DFT results

formula; space group; functional; computed least direct gap [eV]
CsNaBe2Cl6; C2/c; HSE06 hybrid DFT; 7.05
NbSeI; F-43m; HSE06 hybrid DFT; 1.22
GaSbH2Cl2; Imm2; HSE06 hybrid DFT; 3.10
tungsten(V) oxytrichloride; Imm2; HSE06 hybrid DFT; 1.44
NaGeI3; R3c; r2SCAN+rVV10; 1.97
LiSeH; P41; r2SCAN+rVV10; 3.14
LaIrS6; R-3; HSE06 hybrid DFT; 1.91
Li2GeSe3; Cmc21; HSE06 hybrid DFT; 2.88